Calculated properties

| Formula | Case | Method | Remark | Solute segregation energy, referenced to a substitutional site in bulk Cu (negative values favour segregation) [eV] |
|---|---|---|---|---|
| Si at the fcc Cu Σ17(410)[001] symmetric tilt grain boundary | on a Cu site at a distance of 1.1 Å from the grain boundary plane, 1 solute atom per 0.79 nm² of boundary | r2SCAN | this method missed its lab check | -0.33 |